DFT results

N on As's site with added H near the interface of Al2O3 on As-terminated In0.5Ga0.5As(001) (3.8 Å into the In0.5Ga0.5As from interface 1, the upper As-terminated (001) face of In0.5Ga0.5As against Al2O3) was studied in HISS (remark: one site in one model; shallow levels aren't counted; includes a wider rearrangement of the stack), where its stable charge with the Fermi level at the VBM of In0.5Ga0.5As equals 1 e and its stable charge with the Fermi level at the CBM of In0.5Ga0.5As equals -1 e.